Computed values

Q: What does r2SCAN meta-GGA give for tetragonal ZnRh5Sc2B2 (space group P4/mbm)?
A: The λ × mean-squared phonon energy from r2SCAN (SOC correction included, if any) is 276 meV² and the Allen–Dynes logarithmic average frequency is 19.6 meV.

Task: estimate the Boltzmann equation in r²SCAN result for β-B2O3 (space group Cmc21) (temperature: 300).
Answer: isotropic average of the lattice thermal conductivity at 300 K at the r2SCAN level 109.7 W/(m·K), lowest directional κ_L at 300 K (r2SCAN, phonon BTE) 98.41 W/(m·K), ratio of largest to smallest principal lattice thermal conductivity at 300 K from the phonon Boltzmann equation at the r²SCAN level 1.19, mean relative phonon linewidth at 300 K (BTE, r2SCAN) 0.35 % and off-diagonal fraction κ_OD/κ_L at 300 K (BTE, r2SCAN) 0.27 %
As measured, B2O3 (amorphous) has a thermal conductivity of 0.52 W/(m K) (298 K, hot-wire).

Q: What does r2SCAN meta-GGA give for orthorhombic Cu4SrSi2 (space group Cmmm)?
A: The electrical resistivity of a square nanowire 8 nm wide at 300 K (r2SCAN, with any SOC correction) is 20.0 μΩ·cm, the electron transport relaxation time τ_tr at 300 K (Drude model, r2SCAN, incl. any SOC correction) is 9.4 fs, the phonon-limited resistivity at 77 K from the Ziman formula (r2SCAN, including any spin-orbit correction) is 2.04 μΩ·cm, the Drude plasma energy at the r2SCAN level, with any correction for the spin-orbit interaction is 6.30 eV, the (1/ρ)(dρ/dT) of the phonon-limited resistivity at 300 K in r2SCAN with any SOC correction is 0.371 % per K and the ratio of the largest to the smallest principal resistivity is 1.20.

Q: What does r²SCAN+rVV10 give for monoclinic KDyC2O6 (space group C2/c)?
A: The formation energy from the elements is -2.4 eV atom⁻¹.